formula & symmetry & system & functional & remark & result \\
\hline
(CH3)3CN adsorbed on Mo(111) & - & 1.55 nm² cell & rev-vdW-DF2 & not checked against measurements & integral formation energy per adsorbate at 0.6 nm⁻² coverage, vs. CH4(g), NH3(g) and H2(g) 1.44 eV; integral formation energy per adsorbate at 1.3 nm⁻² coverage, vs. CH4(g), NH3(g) and H2(g) 1.44 eV; integral formation energy per adsorbate at 1.9 nm⁻² coverage, vs. CH4(g), NH3(g) and H2(g) 1.43 eV; integral formation energy per adsorbate at 2.6 nm⁻² coverage, vs. CH4(g), NH3(g) and H2(g) 1.49 eV; integral formation energy per adsorbate at 3.2 nm⁻² coverage, vs. CH4(g), NH3(g) and H2(g) 1.57 eV; integral formation energy per adsorbate at 3.9 nm⁻² coverage, vs. CH4(g), NH3(g) and H2(g) 1.83 eV \\
unsupported 6-cation-layer Hf0.5Zr0.5O2 (001) slab cleaved from the tetragonal P42/nmc phase & - & indexed on a 3.6 × 3.6 × 5.2 Å cell, Hf and Zr in alternate planes, at +3% biaxial strain, bare, held to its symmetry & HSE06 on r2SCAN+rVV10 geometries & not checked against measurements; keeps its phase only while its symmetry is held & surface energy σ (mean of both faces, relative to the equally strained crystal) 1.26 J m-2; energy relative to the unstrained bulk monoclinic (P21/c) phase 597.2 meV per cation; absolute electrostatic potential energy difference between the vacuum regions on either side of the slab 0.00 eV \\
niobium nitride (NbN) & P-6m2 & vacancy-assisted Si migration, on N's site, paired with a vacancy of N & DFT (r2SCAN) & not checked against measurements & solute–vacancy binding energy (positive = attractive) 0.38 eV \\
gas-phase reaction Al(N(CH3)2)F2 → Al(CH3N)F2 + CH3 & - & - & CCSD(T)//PBE0-D3(BJ) & not checked against measurements & 298 K enthalpy of reaction 374.0 kJ mol⁻¹ \\
In-Ga-Zn oxide (amorphous, 5:1:6 metal atomic ratio) & - & In atom (bonded to 7 O at 2.13 to 2.56 Å), defect-free, quenched sample 1 & DFT (r2SCAN) & such values missed their lab check, which had only other elements; a learned potential made the glass & nuclear quadrupole interaction constant C_Q(¹¹⁵In) 241 MHz; electric field gradient asymmetry parameter 0.25 \\
an N vacancy near the interface of Si4O5N2 on Si(001) & - & 0.6 Å into the Si from interface 1, at a site bonded to 3 Si & DFT (r2SCAN) & one site in one model; the carrier is trapped on other atoms nearby; the same calculation in HSE06 missed its lab check & defect effective U parameter centered on charge state 0 0.37 eV \\
a-InGaZnO4 model prepared by cooling at 270 K/ps & - & Zn atom (neighbours O at 1.88, 1.90 and 1.92 Å; nearest metal Ga at 2.80 Å; 2.3 Å from the defect) at an O vacancy (charge +1; the missing O was bonded to 1 In and 3 Zn; nearest metals In at 1.6 Å, Zn at 1.9 Å, Zn at 2.3 Å, Zn at 2.4 Å and Ga at 3.6 Å) & DFT (r2SCAN) & not checked against measurements; a learned potential made the glass; the isotropic part lacks core polarization; this form is never the stable one in HSE06 & isotropic value of the ⁶⁷Zn hyperfine A tensor -10.3 MHz; principal value of A(⁶⁷Zn) with the smallest magnitude -7.5 MHz; ⁶⁷Zn hyperfine principal value (intermediate in magnitude) -10.7 MHz; principal value of A(⁶⁷Zn) with the largest magnitude -12.7 MHz \\
Ge–O bond cleavage in Ge(OH)3-OSiH3 (a cluster model of SiGe oxide) by aqueous HF2⁻ & - & 3 further explicit waters, etchant at 1 mol/L, associative path & LC-ωPBE-D3(BJ)/SMD//B3LYP-D4 & this method missed its lab check; the change with temperature is unreliable & per-bond log10 TST rate (rate in s⁻¹) for 1 M etchant at T = 80 °C 4.8 \\
wurtzite GaN with Sc on 41.7% of the cation sites, with the dopants confined to every second basal plane & - & stress-free, Ga28Sc20N48 cell & DFT-LDA & not checked against measurements & static relative permittivity εr normal to c at constant strain 11.62; static dielectric constant along c at fixed strain 13.29 \\
H interstitial in amorphous Ga-Zn-O (Ga:Zn = 2:1) & - & 168-atom sample no. 7, Fermi level at the conduction band minimum, against ½H2 & HISS & a learned potential made the glass; not checked against measurements & formation energy at the most stable site in charge state +1 -0.03 eV; minimum E_form over sites (q = -1, non-hydride structures omitted at q = -1) -0.29 eV \\
wurtzite-type CoO(0001) surface with a bridging OH coverage of 5.7 nm⁻² (model of the native oxide of Co) & - & reaction HfCl4 → HfCl3* + Cl* at a full inhibitor layer of aniline (bound by aniline + OH* → C6H6N* + H2O; 3.6 per nm²), 1.40 nm² cell & rev-vdW-DF2//r2SCAN+rVV10 & not checked against measurements; from a constrained structure, not a true saddle; its electronic state is in doubt; the constraint may raise the top; this method nearly closes the oxide's gap & ETS − E(separated reactants) -1.81 eV; activation barrier from the adsorbed state 0.50 eV; ΔETS, inhibited minus uninhibited surface, each at its best site 0.53 eV \\
Si-centred dangling bond with mixed Si₂O back-bonding near SiO2 on Si-strained Si0.75Ge0.25(001) & - & 0.7 Å into the Si0.75Ge0.25 from interface 2, total charge 0, reaction: Si-H → H in one of that atom's back bonds & RPBE & one path at one site in one model; the same calculation in HSE06 missed its lab check & forward reaction barrier 1.71 eV \\
β-Si3N4 & P63/m & Os at the Si position (Os_Si), net spin 1 μB at charge -3 and 2 μB at charge -4 & DD-r2SCAN & one charge is never the lowest (negative U); the spin is unsure; an unsure charge correction & mass-weighted atomic displacement between the relaxed -3 and -4 charge states 2.15 amu^½ Å; largest single-atom relaxation between charge states -3 and -4 0.30 angstrom \\
zinc oxide (ZnO) & - & Ni at the Zn position (Ni_Zn), charge +1, 3 unpaired electrons, no free-carrier scattering, 1e20 defects/cm³, averaged over directions & PBEsol (partly with r2SCAN force constants) + T-matrix and Boltzmann transport & the same calculation in r2SCAN missed its lab check on dopants that give free carriers; the defect's scattering is probably a little low; leaves out scattering by the defect's spin or reorientation & relative decrease in lattice thermal conductivity κL at room temperature 7.1 %; increase in inverse thermal conductivity at room temperature 1.6 m K/kW \\
intermetallic La2Sn5 & Cmmm & r2SCAN structure, axes a < c < b & DFT (PBEsol) & - & ballistic-limit conductance per cross-sectional area, current crossing the (001) plane 0.311 ×10¹⁵ S/m²; ballistic-limit conductance per cross-sectional area, current crossing the (100) plane 0.332 ×10¹⁵ S/m²; ballistic-limit conductance per cross-sectional area, current crossing the (010) plane 0.206 ×10¹⁵ S/m²; ballistic-limit conductance per cross-sectional area, current crossing the (110) plane 0.331 ×10¹⁵ S/m²; ballistic-limit conductance per cross-sectional area, current crossing the (101) plane 0.314 ×10¹⁵ S/m²; ballistic-limit conductance per cross-sectional area, current crossing the (011) plane 0.310 ×10¹⁵ S/m² \\
wurtzite-type AlN with gadolinium substituted on 33.3% of the cation sites & - & (0001) film at +2% biaxial strain, one quasi-random Al32Gd16N48 cell & DFT-LDA & not checked against measurements & static relative permittivity εr normal to c at constant strain 11.48; static dielectric constant along c at fixed strain 15.31 \\
Si4O5N2 in non-crystalline form & - & reaction Si-O + H2O → Si-OH + H-O of one molecule with one Si-O bond, at one 1.67 Å bond picked for a low product, with the attacked Si bonded to 3 O and 1 N, and the leaving O to 2 Si at an angle of 91° to the bond & r2SCAN on r2SCAN+rVV10 geometries & barely checked against measurements; a learned potential made the glass; probably about 0.2 eV too low, to judge by coupled cluster on molecules; the highest of 3 saddles & energy of the activated complex relative to the free gas and the bare glass 0.67 eV; barrier height from the molecule's lowest-energy configuration adjacent to the bond 1.15 eV \\
gas-phase reaction NbF5(py) → NbF5 + pyridine & - & py: pyridine & a collision-limit estimate on ωB97M-V//PBE0-D3(BJ) & not checked against measurements & upper bound on log10(k∞/s⁻¹) at 200 °C 4.4; upper bound on log10(k∞/s⁻¹) at 300 °C 6.8; upper bound on log10(k∞/s⁻¹) at 400 °C 8.5 \\
the midpoint of the slip by 1/2[1-11] on (110) in a random bcc W0.917Re0.083 alloy & - & without segregation & DFT (r2SCAN) & rough & increase in separation across the fault, along the fault normal 0.19 angstrom \\
SiHF3 adsorbed on the Ir (111) facet & - & - & rev-vdW-DF2 & this method missed its lab check on binding energies & harmonic free energy of adsorption at 10 Pa and 200 °C 0.88 eV; harmonic free energy of adsorption at 10 Pa and 300 °C 1.09 eV; harmonic free energy of adsorption at 10 Pa and 400 °C 1.30 eV \\
OH-terminated amorphous HfO2 (6.7 OH nm⁻²) & - & reaction O-[C3H9Si]* + Hf(MeCp)2Me2 → O-Hf(MeCp)2Me* + [C3H9Si]Me (Hf(MeCp)2Me2 = dimethylbis(methylcyclopentadienyl)hafnium) at a full inhibitor layer of (dimethylamino)trimethylsilane (bound by SiMe3(NMe2) + H* → SiC3H9* + C2H7N; 2.5 per nm²), 1.19 nm² cell & rev-vdW-DF2//r2SCAN+rVV10 & not checked against measurements; from a constrained structure, not a true saddle; one patch of a glass that a learned potential made & ETS − E(separated reactants) 3.13 eV; activation barrier from the adsorbed state 3.79 eV \\
freestanding (110)-oriented ZrO2 thin film 8 cation layers thick, cut from the ferroelectric orthorhombic Pca2_1 phase & - & polar axis c, with 1 × (O replaced by 2 F) on each face per 37 Å² cell & one-shot HSE06 on r2SCAN+rVV10 orbitals and geometries & not checked against measurements & surface energy σ (mean of both faces, relative to the crystal and free HF and H2O at 0 K) 0.23 J m-2; energy with respect to the bulk monoclinic (P21/c) phase and isolated HF and H2O molecules at 0 K 127.5 meV per cation; total energy of the corresponding bulk phase relative to the bulk m-phase (P21/c) 62.4 meV per cation; reaction energy relative to the bare film per O replaced by 2 F, consuming HF and releasing H2O (negative if favorable) -3.032 eV; shift in bulk-based ionization potential from the bare-slab value (averaged over both surfaces) 2.11 eV \\
H_O (one H on an O site) in amorphous In-Ga-Zn oxide with In:Ga:Zn = 4:2:3 & - & 17 sampled sites that can trap electrons, Fermi level at the conduction band minimum & DD-PBE0 & a learned potential made the glass; not checked against measurements & site fraction with stable q = +1 100 % \\
tantalum silicide (TaSi2) & P6222 & freestanding 0.48-nm-diameter nanowire oriented along the [2-1-10] direction, 6 atoms per repeat, as Ta2Si4 & RPBE on rescaled r2SCAN geometries & partly reconstructed from the ideal cut & N(EF) (with broadening, EF within the gap) 0.229 states/(eV atom) \\